{"compound": "reaction Ru(acac)2* → Ru(acac)* + acac* on Al-terminated RuAl(100)", "system": "acac: acetylacetonate", "method": "harmonic transition-state theory on rev-vdW-DF2", "remark": "this method missed its lab check on barriers", "log10 of the rate constant of the forward reaction in s⁻¹ at 200 °C": 4.1, "log10 of the rate constant of the forward reaction in s⁻¹ at 300 °C": 5.7, "log10 of the rate constant of the forward reaction in s⁻¹ at 400 °C": 6.9, "base-10 logarithm of the per-site reverse rate constant in s⁻¹ at 300 °C and unit coverages": 9.0}
{"compound": "the reaction MoCp(CO)2(NO)* → Mo(CO)2(NO)* + (Cp)* on Mo(110) precovered with 1.1 (Cp) per nm²", "system": "1.75 nm² cell", "method": "harmonic transition-state theory on r2SCAN+rVV10//rev-vdW-DF2", "remark": "the same calculation in rev-vdW-DF2 missed its lab check on clean surfaces' barriers; it may split as it lands; DFT didn't follow the whole path; may be too fast, as any rise to the separated fragments isn't counted", "log10 of the rate constant of the forward reaction in s⁻¹ at 200 °C": -15.0, "log10 of the rate constant of the forward reaction in s⁻¹ at 300 °C": -10.0, "log10 of the rate constant of the forward reaction in s⁻¹ at 400 °C": -6.4}
{"compound": "reaction Pt(MeCp)* → Pt(cyclo[C(CH2)CHCHCHCH])* + H* on Si-terminated PtSi(011) (axes b < a < c)", "method": "harmonic transition-state theory on rev-vdW-DF2", "remark": "this method missed its lab check on barriers", "log10 of the rate constant of the forward reaction in s⁻¹ at 200 °C": 7.5, "log10 of the rate constant of the forward reaction in s⁻¹ at 300 °C": 8.3, "log10 of the rate constant of the forward reaction in s⁻¹ at 400 °C": 8.9, "base-10 logarithm of the per-site reverse rate constant in s⁻¹ at 300 °C and unit coverages": 0.7}
{"compound": "the reaction NH3* + Cl* → NH2* + HCl* on Al/Ni-terminated NiAl(110)", "method": "harmonic transition-state theory on r2SCAN+rVV10//rev-vdW-DF2", "remark": "the same calculation in rev-vdW-DF2 missed its lab check on barriers", "log10 of the forward rate coefficient in s⁻¹ per surface site at 200 °C, for unit coverages of the reactants": -3.4, "log10 of the forward rate coefficient in s⁻¹ per surface site at 300 °C, for unit coverages of the reactants": -0.7, "log10 of the forward rate coefficient in s⁻¹ per surface site at 400 °C, for unit coverages of the reactants": 1.1, "base-10 logarithm of the per-site reverse rate constant in s⁻¹ at 300 °C and unit coverages": 10.7}